Computed values

Crystal, Space group, System, Theory, Result
BiIn2SbTe6, R3m, +1% biaxial strain in the (001) plane, SevenNet-0+D3(BJ) (machine-learned potential), atomic volume 31.4 Å^3/atom
PtNi3Ge2Si2, Pm, -, r2SCAN, mean density of states in a window of roughly ±0.2 eV centred on EF 0.274 states/eV per atom
Ta2NbN3, P-3m1, -, r2SCAN, mean density of states in a window of roughly ±0.4 eV centred on EF 0.252 states/eV per atom
TiMoRu3Co3, P4mm, -, WC, mean density of states in a window of roughly ±0.2 eV centred on EF 1.168 states/eV per atom